Simulation summary

[RPBE//r2SCAN+rVV10] otherwise bare Si(001)-2×1 surface with rebonded SB-type steps, reaction GeH3* → GeH2* + H* (decomposition of an adsorbed fragment; the group's H moves to a surface Si atom that is two bonds from its site, and its Ge atom bonds to a surface Si atom that is bonded to its site) at two neighbouring rebonded atoms at a step's foot (Si-GeH3 and Si-H), 4.73 nm² slab cell (remark: not checked against measurements; a bare dimer is flat rather than buckled in some state; a structure isn't fully relaxed; its electronic state is in doubt; the steps were kept buckled, though a level form with spins is lower in some methods): ΔE to the best-site product found = 0.06 eV
[rev-vdW-DF2//r2SCAN+rVV10] Cl-terminated (1̄11) surface of monoclinic HfO₂ with 9.2 Cl atoms per nm², ligand transfer Cl* + HCOOH → HCOO* + HCl, which hands HCOO to a top Hf atom (originally bonded to 4 O and 3 Cl), lateral cell area of 1.31 nm² (remark: not checked against measurements; includes the strain of a crowded layer): reaction energy ΔE = E(separated products) − E(separated reactants), lowest-energy surface structure found = -0.36 eV